Within rev-vdW-DF2, the band of the rock of CH3 bonded to C (mixed with the rock of CH2 bonded to C and N; N-C stretch of CH2 bonded to C and N; the highest in wavenumber of 7 such; one mode per cell) at the reacting site after the step O-H* + Hf(NEt2)4 → O-Hf(NEt2)3* + HNEt2 on hydroxylated (101) face of α-cristobalite SiO₂ with 4.9 OH nm⁻² present as single silanols (1.6 nm² supercell) (remark: not checked against measurements; the product may have lower forms) is found to have an infrared band strength per cell for out-of-plane polarisation of 1.5 km/mol.